DFT-r2SCAN gives ordered Al0.5In0.5O [I4mm] (ε_[110] = +1%, uniaxial) a lattice constant a of 3.650 Å, a lattice constant c of 9.065 Å, a density of 4.779 g/cm³, a mean distance to the nearest neighbour of 1.986 Å, a shortest distance from Al to its first shell of neighbours of 1.905 Å and a longest distance from Al to its first shell of neighbours of 1.905 Å.

SevenNet-l3i5 (machine-learned potential) predicts that the zirconium molybdenum carbide ZrMo3C4 [I4/mmm] has a volume of 11.0 Å³/atom.

DFT-r2SCAN predicts that ordered SnSe1.5S0.5 [C2] has a hole mass (harmonic mean over directions) of 0.552 m_e, a highest zone-centre vibration of the computed cell of 332.8 cm⁻¹ and an energy of mixing from SnSe2 and SnS2 in the I-42d structure of 1.675 meV/atom.

DFT-r2SCAN gives the barium strontium silver selenide Ba3SrAg4Se6 [Cm] (biaxially strained by -1% in the (100) plane) a lowest optical phonon at the zone centre (negative if imaginary) of 37.65 cm⁻¹.

DFT-r2SCAN gives Al3In3P4As2 [P3m1] (remark: doubtful: two programs disagree under PBEsol) a mean electron effective mass of 0.36 m_e.

DD-r2SCANH predicts that H2InCl5 [P1] (on the lattice of H2GaCl5) has a theoretical smallest direct gap of 6.800 eV.

MGGAC gives ordered Zr0.5Ti0.5Si [Amm2] a density of states within about 0.2 eV of the Fermi level of 0.304 states/eV per atom and a mean Fermi velocity of 3.866 10⁵ m/s.

DFT (LDA) predicts that ordered TlI0.5Cl0.5 [Amm2] (under biaxial strain of +1% in the (001) plane, other dimensions fixed) (remark: without LO-TO splitting) has a highest zone-center phonon frequency of 118 cm-1.

TASK gives InGa5AlAs7 [R3m] a hole mass (harmonic mean over directions) of 0.244 m_e.

r2SCAN+SOC predicts that the Zn-Sn-Bi compound ZnSnBi2 [R3m] has a volume of 34.9 Å³/atom.

DFT-PBEsol gives TaW4Nb [P-3m1] an elastic constant C33 of 418.1 GPa, an elastic constant C44 of 132.2 GPa, a Drude plasma energy (mean over directions) of 7.495 eV, a Drude plasma energy (in the basal plane) of 7.485 eV, a Drude plasma energy (along c) of 7.514 eV and a resistivity times mean free path, ρλ (mean over directions) of 8.337 10⁻¹⁶ Ω m².

DFT-HSE06 gives the W-Cu-Al compound WCuAl4 [I4/mmm] a theoretical band gap of 0.00 eV.

DFT-PBEsol predicts that the Ti-Pd-Zn compound TiPd2Zn [I4/mmm] has a bulk modulus of 180 GPa.

DFT-r2SCAN gives In2Al2P3As [R3m] (ε_[0001] = +2%, uniaxial) (remark: without LO-TO splitting) a highest zone-center phonon frequency of 432 cm-1.

HISS gives Y4Al3N7 [R3m] a mean electron effective mass of 0.38 m_e.

BLYP predicts that ordered Ba0.5Sr0.5F [R-3m] (biaxially strained by +1.5% in the (0001) plane) has a density of states within about 0.2 eV of the Fermi level of 0.237 states/eV per atom, an energy relative to the unstrained cell of 2.539 meV/atom and a mean in-plane stress, positive in tension of 0.936 GPa.

PET-OMat-S (machine-learned potential) predicts that Al4PAs2Sb [I-42m] (uniaxially strained by +3% along [100], zero transverse strain) has a lowest optical phonon at the zone centre (negative if imaginary) of 90.51 cm⁻¹.

PET-OMAD-S (machine-learned potential) gives SrTlClBr2 [P21/m] an elastic Debye temperature of 119.2 K.

HSE12s+SOC gives La4Pb3GeO4 [I4mm] a theoretical band gap of 0.00 eV.

DFT-r2SCAN predicts that SnHfSi2O8 [C2/m] has a bulk modulus of 265 GPa.

SevenNet-l3i5 (machine-learned potential) predicts that the Hf-Pd-Cu-In compound HfPdCuIn [F-43m] has a lowest optical phonon at the zone centre (negative if imaginary) of 94.79 cm⁻¹.

DFT-r2SCAN predicts that the Ag-Al compound Ag2Al3 [I4/mmm] has a density of 5.874 g/cm³, a mean distance to the nearest neighbour of 2.671 Å, a lattice constant a of 3.519 Å, a lattice constant c of 13.54 Å and a mean distance from the Ag site to its 14 nearest neighbours of 3.015 Å.

DFT-PBEsol predicts that the Sc-Co-Ag compound ScCo2Ag [P4/mmm] has a volume of 13.8 Å³/atom.

MS0 predicts that sodium tetrafluoroaurate(III) [I4/mcm] has a formation energy of -1.75 eV/atom.

DFT-HSE06 predicts that NbZrMo4 [F-43m] has a bulk modulus of 227 GPa.

DFT-HSE06 predicts that In3B4P6As [R3m] has a theoretical smallest direct gap of 0.459 eV.

MS1 predicts that scheelite erbium vanadate has a net magnetic moment of 0.50 μB/atom.

HISS predicts that the La-Y-Ga compound LaYGa2 [P4/mmm] has a theoretical band gap of 0.00 eV.

DFT-HSE06 gives A15 V3Ir (ε_[001] = -1.5%, uniaxial) a lowest optical phonon at the zone centre (negative if imaginary) of 149.6 cm⁻¹.

r2SCAN+SOC predicts that the copper zirconium phosphide Cu2ZrP2 [P-3m1] has a density of states within about 0.2 eV of the Fermi level of 0.123 states/eV per atom.

DFT-PBEsol predicts that the La-Ni-Al compound LaNiAl [P-62m] has a resistivity from phonons at 300 K (in the basal plane) of 91.56 μΩ cm, a resistivity from phonons at 300 K (along c) of 47.20 μΩ cm, an electron-phonon coupling constant λ of 0.530 and an electrons' mean free path at 300 K of 2.900 nm.

PET-OMat-S (machine-learned potential) gives Pb3Sn2SeTe4 [I4mm] a volume of 33.6 Å³/atom.